Calculated properties

We ran PBEsol on K4H2ClBr [P2/m] (at 6 GPa) (remark: without LO-TO splitting) and found that its highest-frequency Γ mode without LO–TO splitting is 829 cm-1. We ran r2SCAN on tetragonal Al₂CaSe₄ [I4̄, tetragonal] (remark: without LO-TO splitting) and found that its highest-frequency Γ mode without LO–TO splitting is 391 cm-1. We ran PET-MAD-S 1.6 (machine-learned potential) on monoclinic As₂BRb₃ [C2/c, monoclinic] (at p = 3 GPa) (remark: without LO-TO splitting) and found that its highest-frequency Γ mode without LO–TO splitting is 1046 cm-1. We ran r2SCAN on monoclinic Ag₅Ir₂ [C2/m, monoclinic] (remark: without LO-TO splitting) and found that its highest-frequency Γ mode without LO–TO splitting is 192 cm-1. We ran r2SCAN+D4 on CdGa2O4 [P-42m] (+2.4% biaxial strain in the (001) plane) (remark: without LO-TO splitting) and found that its highest-frequency Γ mode without LO–TO splitting is 681 cm-1. When Cd2AsI [I-42d] (at 3 GPa) is calculated with CAM-B3LYP (remark: without LO-TO splitting), the highest-frequency Γ mode without LO–TO splitting is 270 cm-1. When monoclinic Ba₂H₇Tc [Cm, monoclinic] (+2.25% shear, axes [001] and [010]) is calculated with PET-OMat-S+D3(BJ) (machine-learned potential) (remark: without LO-TO splitting), the highest-frequency Γ mode without LO–TO splitting is 1921 cm-1. We ran r2SCAN on orthorhombic Cu₂In [Cmcm, orthorhombic] ((001) plane strained biaxially by +1.5%, remaining dimensions unchanged) (remark: without LO-TO splitting) and found that its highest-frequency Γ mode without LO–TO splitting is 210 cm-1.